r²SCAN ΔSCF on r²SCAN+rVV10 geometries predicts that a surface N atom (bonded to 2 Si, and to C of the adsorbate; 0.3 Å below the adsorbate-free surface's top heavy atom; one of 2 alike) beside reacted hexafluoroacetylacetone (enol) (split into C5HF6O2 (on N and Si) and H (on N)) on bare β-Si3N4(0001) (coverage 0.67 per nm²) (remark: its lab check passed, but had no case like this; the surface is metastable, as it has a lower form; other products may be lower) has a binding energy Eb of the nitrogen 1s level with respect to the vacuum level of the surface without adsorbates (calibrated to one measured line) of 403.26 eV, a ΔBE(N 1s) vs. the substrate peak of 0.62 eV, an initial-state component of the N 1s binding energy shift with respect to the substrate line of 0.33 eV and a relaxation contribution to the N 1s chemical shift with respect to the substrate peak of 0.29 eV.